First-principles data

Q: What does B3LYP-D4/C-PCM with no outer waters give for aqueous [Ir(OH)6]³⁻ (octahedral, singlet)?
A: The Ir–O(hydroxide) bond distance is 2.092 Å.